Calculated properties

Mg1 P2 Pt7 Sn2 (I4/mmm, #139) was studied in r²SCAN, where its unscreened Drude plasma energy equals 4.35 eV, its lowest principal unscreened plasma frequency equals 3.28 eV, its lowest bulk plasmon energy equals 16.84 eV, its quasi-static Q$_{LSPR}$ (−ε$_1$/ε$_2$) at 633 nm equals 0.11, its solar energy absorption of an opaque layer equals 36 % and its light transmittance τ$_v$ of a 10 nm layer equals 19 %.

Within r²SCAN+U, Co1 Cu1 O7 P2 (P1, #1) is found to have a bulk modulus divided by modulus of rigidity of 2.62, a v$_l$ of 5.97 km s⁻¹, a v$_t$ of 3.00 km s⁻¹, an average acoustic velocity of 3.36 km s⁻¹, a Θ$_D$ of 451 K and a κ$_{min}$ of 1.3 W/m-K.